Computed values

We ran DFT (r2SCAN) on CuPt4 (I4/m) (+0.8% biaxial strain in the (001) plane) (remark: without LO-TO splitting) and found that its maximum zone-center phonon frequency (no LO-TO splitting) is 180 cm-1.
We ran PET-OMat-S (machine-learned potential) on Cu2SiO4 (No. 122) (-0.8% biaxial strain in the (001) plane) (remark: without LO-TO splitting) and found that its maximum zone-center phonon frequency (no LO-TO splitting) is 854 cm-1.
We ran DFT (r2SCAN) on Mg4ZnO5 (No. 166) (remark: without LO-TO splitting) and found that its maximum zone-center phonon frequency (no LO-TO splitting) is 687 cm-1.
When Rb2NbF4 (No. 139) is calculated with hybrid DFT (HSE06) (remark: doubtful: it relaxed to a cell whose proportions differ from the given one's by over 8%; without LO-TO splitting), the maximum zone-center phonon frequency (no LO-TO splitting) is 412 cm-1.
We ran DFT (PBEsol) on tilasite (CaMgAsO4F) (at 12 GPa) (remark: without LO-TO splitting) and found that its maximum zone-center phonon frequency (no LO-TO splitting) is 894 cm-1.
When La3C2 (P-3m1) is calculated with MACE-MPA-0 (machine-learned potential) (remark: without LO-TO splitting), the maximum zone-center phonon frequency (no LO-TO splitting) is 394 cm-1.
When Mg2OS (No. 59) (at 4 GPa) is calculated with DFT (PBEsol) (remark: without LO-TO splitting), the maximum zone-center phonon frequency (no LO-TO splitting) is 634 cm-1.
We ran PET-OMat-S (machine-learned potential) on corundum V2O3 (R-3c) (+2% biaxial strain in the (11-20) plane, other dimensions held) (remark: doubtful: it relaxed to a cell whose proportions differ from the given one's by over 8%; without LO-TO splitting) and found that its maximum zone-center phonon frequency (no LO-TO splitting) is 616 cm-1.